Relaxed structures from a DFT study of these cases:
- the reaction Al* + THF(g) → Al(THF)* at a top Al atom (originally bonded to 6 F) on α-AlF3(01-12) at its sixfold site
- the reaction Al(THF)* + 3 F* → Al vacancy + AlF3(THF)(g) at a top Al atom (originally bonded to 6 F) on α-AlF3(01-12) at its sixfold site
- the reaction Al* + 3 F* → Al vacancy + AlF3(g) at a top Al atom (originally bonded to 6 F) on α-AlF3(01-12) at its sixfold site
- the reaction Al* + 3 F* + THF(g) → Al vacancy + AlF3(THF)(g) at a top Al atom (originally bonded to 6 F) on α-AlF3(01-12) at its sixfold site
- the vacancy left by removing a top Al atom (originally bonded to 6 F) and 3 F on α-AlF3(01-12) at its sixfold site
- the etch reaction AlF3(s) + THF(g) → AlF3(THF)(g) of bulk AlF3 (R-3c)
- a top Al atom (originally bonded to 6 F) carrying 1 THF on α-AlF3(01-12) at its sixfold site

They can include metastable forms and reference structures, such as a clean host or a free molecule. Learned potentials proposed many of the starting structures, and made any amorphous part.

A slab (Al48C4F144H8O), relaxed in r2SCAN+rVV10 with the first 56 atoms held:
205
Lattice="13.872 0 0 0.5614 13.8607 0 0 0 30" pbc="T T F"
F 6.68 0.451 6
F 13.616 0.451 6.001
F 3.353 3.916 6
F 10.285 3.914 6.001
F 6.958 7.379 6.001
F 13.898 7.383 6
F 3.633 10.847 6
F 10.57 10.849 6
F 1.965 0.369 7.363
F 8.901 0.369 7.363
F 3.991 1.794 7.396
F 10.927 1.794 7.397
F 5.574 3.834 7.363
F 12.509 3.834 7.362
F 0.663 5.26 7.395
F 7.6 5.259 7.396
F 2.246 7.3 7.363
F 9.181 7.299 7.362
F 4.272 8.725 7.396
F 11.207 8.725 7.395
F 5.854 10.765 7.363
F 12.791 10.765 7.363
F 0.944 12.19 7.396
F 7.88 12.19 7.396
Al 0.153 0.141 7.579
Al 7.089 0.141 7.579
Al 3.762 3.606 7.579
Al 10.697 3.606 7.58
Al 0.434 7.072 7.579
Al 7.37 7.071 7.579
Al 4.042 10.536 7.579
Al 10.978 10.537 7.579
Al 3.605 0.18 7.966
Al 10.541 0.18 7.967
Al 0.277 3.646 7.966
Al 7.214 3.645 7.967
Al 3.886 7.111 7.966
Al 10.822 7.111 7.965
Al 0.559 10.576 7.966
Al 7.494 10.576 7.966
F 6.93 1.913 8.076
F 13.866 1.913 8.076
F 2.002 3.298 8.083
F 8.938 3.297 8.086
F 3.603 5.378 8.076
F 10.539 5.378 8.075
F 5.611 6.763 8.085
F 12.546 6.763 8.082
F 7.211 8.843 8.075
F 14.147 8.843 8.077
F 2.283 10.227 8.084
F 9.219 10.228 8.083
F 3.883 12.308 8.076
F 10.819 12.308 8.077
F 5.891 13.693 8.084
F 12.827 13.693 8.084
F 4.136 3.344 9.425
F 11.082 3.334 9.417
F 0.81 6.804 9.424
F 7.75 6.803 9.416
F 4.416 10.27 9.424
F 11.365 10.26 9.415
F 1.1 13.732 9.416
F 8.008 13.764 9.476
F 3.317 0.606 9.62
F 10.231 0.612 9.611
F 6.897 4.05 9.618
F 13.831 4.074 9.613
F 3.566 7.535 9.614
F 10.508 7.533 9.614
F 7.18 10.991 9.615
F 14.117 11 9.616
F 12.402 0.601 10.85
F 0.667 2.02 10.879
F 2.123 4.071 10.87
F 9.067 4.059 10.864
F 4.267 5.487 10.885
F 11.208 5.475 10.883
F 5.731 7.535 10.871
F 12.671 7.522 10.879
F 0.944 8.947 10.884
F 7.886 8.939 10.867
F 2.408 10.994 10.883
F 9.352 10.98 10.864
F 4.556 12.412 10.886
F 11.517 12.406 10.867
F 5.469 0.605 10.97
F 7.607 2.012 10.958
Al 0.276 0.277 11.127
Al 3.876 3.745 11.142
Al 10.813 3.735 11.126
Al 0.551 7.207 11.138
Al 7.484 7.209 11.13
Al 4.166 10.675 11.142
Al 11.099 10.67 11.122
Al 7.222 0.269 11.261
Al 10.691 0.276 11.331
Al 0.415 3.748 11.344
Al 4.021 7.215 11.35
Al 10.955 7.205 11.347
Al 0.697 10.677 11.349
Al 3.749 0.285 11.363
Al 7.346 3.745 11.352
Al 7.635 10.667 11.353
F 10.445 2.038 11.617
F 3.478 2.052 11.614
F 5.587 3.436 11.62
F 12.534 3.422 11.607
F 7.093 5.517 11.587
F 14.035 5.51 11.62
F 2.264 6.89 11.615
F 9.204 6.885 11.61
F 3.766 8.976 11.614
F 10.718 8.97 11.615
F 5.877 10.339 11.612
F 12.815 10.349 11.612
F 7.388 12.41 11.628
F 14.316 12.44 11.614
F 2.545 13.82 11.598
F 9.53 13.784 11.618
F 13.823 0.744 12.867
F 3.544 4.218 12.878
F 10.505 4.179 12.872
F 7.174 7.669 12.867
F 14.109 7.673 12.878
F 3.851 11.133 12.881
F 10.788 11.148 12.853
F 11.156 0.036 13.05
F 7.01 0.65 13.006
F 4.08 0.006 13.077
F 0.807 3.478 13.068
F 7.748 3.555 13.059
F 4.405 6.946 13.072
F 11.346 6.912 13.066
F 8.029 10.348 13.061
F 1.079 10.401 13.074
F 2.104 0.642 14.413
F 9.161 0.7 14.36
F 4.237 2.169 14.423
F 12.649 4.101 14.36
F 5.693 4.167 14.421
F 0.925 5.612 14.445
F 7.866 5.632 14.428
F 2.387 7.575 14.414
F 9.339 7.563 14.411
F 4.529 9.08 14.421
F 11.497 9.056 14.355
F 6.003 11.026 14.442
F 12.939 11.016 14.419
F 1.203 12.537 14.407
F 8.189 12.472 14.35
Al 0.381 0.414 14.505
Al 3.96 3.896 14.525
Al 10.91 3.904 14.518
Al 0.65 7.354 14.524
Al 7.583 7.361 14.517
Al 4.263 10.822 14.532
Al 11.2 10.784 14.482
F 11.221 2.147 14.623
Al 7.382 0.364 14.826
Al 10.82 0.37 14.849
Al 3.89 0.402 14.917
Al 0.536 3.861 14.897
Al 7.455 3.877 14.89
Al 4.155 7.337 14.913
Al 11.095 7.335 14.896
Al 0.837 10.791 14.91
Al 7.785 10.813 14.905
F 7.131 2.145 15.016
F 5.622 0.07 15.052
F 12.618 0.089 15.114
F 0.222 2.057 15.115
F 2.326 3.576 15.119
F 9.287 3.587 15.079
F 3.815 5.543 15.135
F 5.952 7.037 15.097
F 12.895 7.027 15.098
F 0.521 8.995 15.145
F 7.475 8.993 15.123
F 2.624 10.486 15.105
F 9.61 10.466 15.109
F 4.099 12.454 15.143
F 11.093 12.458 15.07
F 10.807 5.534 15.154
F 7.838 0.152 16.433
F 3.531 0.826 16.489
F 14.031 4.23 16.481
F 7.235 4.292 16.494
F 3.853 7.746 16.498
F 10.827 7.782 16.477
F 7.523 11.135 16.513
F 0.514 11.229 16.489
O 10.604 0.592 16.698
H 9.454 2.267 17.145
H 11.242 2.532 17.079
H 10.124 12.705 17.194
C 10.436 1.873 17.407
C 10.885 13.33 17.648
H 11.834 12.806 17.774
H 8.751 0.28 18.842
C 9.832 0.153 18.901
C 10.536 1.505 18.867
H 11.582 1.417 19.167
H 10.054 2.254 19.493
H 10.638 13.431 19.788
